With RPBE//rev-vdW-DF2, we obtain for the reaction Ru(Me-amd)2(CO)2* → Ru(Me-amd)(CO)2* + Me-amd* on Ru(0001) precovered with 12.6 Si per nm² (1.59 nm² cell, Me-amd: N,N'-dimethylacetamidinate) (remark: the layer has a lower arrangement that the search missed; the surface itself rearranges; the search may have missed a lower arrangement of the layer; the path may rise further; only an estimate, as no saddle converged) an energy of the transition state relative to the gas-phase reactant of 0.47 eV.

Calculations on an O atom (bonded to Mo, and to La of the surface; one of 2 alike) of intact adsorbed MoO2Cl2 on pristine hexagonal La2O3(0001) (surface concentration Γ = 0.83 nm⁻²) with HSE06 ΔSCF on r²SCAN+rVV10 geometries (remark: not checked against measurements; a little less sure, as it converged slowly) yield a core-level O 1s binding-energy shift (relative to O bonded to Mo in gaseous MoO2Cl2) of -2.92 eV.

Calculations on the removal of one surface atom as H2O(g) on pristine Cu2O(111) after adsorption of 9.7 HCl/nm² (1.24 nm² supercell) with rev-vdW-DF2//r²SCAN+rVV10 (remark: not checked against measurements; a rebuilt layer, which a real surface needn't reach; an upper bound) yield a removal energy (at the easiest site found, with any ligands taken from the surface) of 0.73 eV.

Calculations on CH2CHNCH2 adsorbed on Al-terminated Ni2Al3(10-11) with detailed balance with unit sticking on RPBE//rev-vdW-DF2 (remark: the same calculation in rev-vdW-DF2 missed its lab check on binding energies) yield a log10 of the desorption rate constant in s⁻¹ (200 °C) of -5.2, a log10 of the desorption rate constant in s⁻¹ (300 °C) of -1.1 and a log10 of the desorption rate constant in s⁻¹ (400 °C) of 1.8.

Calculations on Zr randomly substituted for Al in cubic RuAl [Pm-3m] (24% of Al sites, equivalent to 11.8 per 100 total lattice sites) with PBEsol yield a root-mean-square displacement of the atoms from their lattice sites of 0.08 Å and a largest principal strain against the perfect crystal at equal volume (in any cell, uncertain by up to 2 points) of 0.1 %.

With LAK on r²SCAN geometries, we obtain for GaP (space group F-43m) doped with Be to 1.5×10²¹ cm⁻³ (6.25% substitution of Ga) (neutral dopants on a regular lattice, r2SCAN cell of the dopant-free crystal, SOC off) (remark: not checked against measurements) a number of free holes per dopant of 1.

With DLPNO-CCSD(T)/CBS//B3LYP-D4 plus ωB97M-V/SMD solvation, we obtain for the aqueous cleavage of the Al-N bond of AlCl2(H2O)-NH2 (a cluster model of AlN) by acid hydrolysis with H3O⁺ (3 further explicit waters, etchant at 1 mol/L, hydrolysis) (remark: this method missed its lab check; the change with temperature is unreliable; the metal has fewer neighbors than in many solids, so may react far more easily than its film; the metal may hold too few waters; ωB97M-V's barriers on metals are below measured ones) a log10 of the Eyring rate per bond in s⁻¹ (80 °C, 1 mol/L of etchant) of 4.0 and a log10 of the Eyring rate per bond in s⁻¹ (160 °C, 1 mol/L of etchant) of 4.9.

Calculations on the product complex of the gas-phase protolysis Al(CH3CH(CH3)O)(CH3)2 + CH3C(O)OH → Al(CH3C(O)O)(CH3)2 + CH3CH(CH3)OH (spin-zero state) with ωB97M-V//ωB97X-D3(BJ) (remark: not checked against measurements) yield an enthalpy at 298 K relative to the separated reactants of -155.1 kJ/mol.

With rev-vdW-DF2 with HSE06 band edges, we obtain for interstitial Pd in InAl7N8 [Cm] (an ordered alloy, with the pure elements as reservoirs) (remark: a lower state may be missing; not checked against measurements) a formation energy with Fermi level in mid gap of 5.49 eV and a most stable charge with Fermi level in mid gap of 0.00 e.

Calculations on the reaction O-Fe(C5H5)* + NH3 → O-Fe(NH2)* + CpH (co-reactant's ligand exchange; following O-H* + FeCp2 → O-Fe(C5H5)* + CpH; the grafted Fe is bonded to one O and one OH of the surface) on α-cristobalite SiO2(101) with 4.9 single silanols per nm² (1.63 nm² cell) with r²SCAN+rVV10 (remark: this method missed its lab check on barriers; a lower path may exist) yield an activation barrier (from the adsorbed state) of 1.52 eV, a transition-state energy (relative to the separated reactants) of 0.56 eV, a reverse barrier (from the adsorbed products) of 0.99 eV and an overall barrier (largest rise from any state to a later one, desorption included) of 1.69 eV.

Calculations on isolated Ag(ads) at step B (triangular microfacet) of Mg(0001) with RPBE (remark: the same calculation in r2SCAN+rVV10 missed its lab check on metal adatoms; the adatom is metastable, as it's lower once it enters or rearranges the surface) yield an adsorption energy at the step's foot, from the free atom (negative if bound) of -2.279 eV.

Calculations on Hf interstitial at the 30° Shockley partial dislocation in cubic Si [Fd-3m] (Burgers vector 1/6⟨112⟩, line along ⟨110⟩, glide plane (111), core structure: glide set, with its core atoms paired along the line, one defect per 15.4 Å of line) with r²SCAN yield a distance from Hf to its nearest atom (in the bulk, charge +1) of 2.51 Å, a Löwdin charge of Hf (in the bulk, charge +1) of 0.06 e and a Hirshfeld moment of Hf (in the bulk, charge +1) of 0.80 μB.